an α-In2Se3-type monolayer of Ga2S3, at +4% biaxial strain, uniform polarization reversal at fixed lattice / LDA (remark: not checked against measurements) / switching barrier 76.85 meV per 5-atom cell
In2S3 analogue of monolayer α-In2Se3, at +2% biaxial strain, uniform polarization reversal at fixed lattice / r²SCAN+rVV10 (remark: not checked against measurements) / switching barrier 42.97 meV per 5-atom cell
Ga2Se3 analogue of monolayer α-In2Se3, at -1% biaxial strain, uniform polarization reversal at fixed lattice / GGA-PBEsol (remark: not checked against measurements; the gap closes away from the polar form, so it's sensitive to the k-mesh) / switching barrier 104.34 meV per 5-atom cell
In2Se3 monolayer (α-In2Se3 type), uniform polarization reversal at fixed lattice / LDA (remark: not checked against measurements) / switching barrier 37.84 meV per 5-atom cell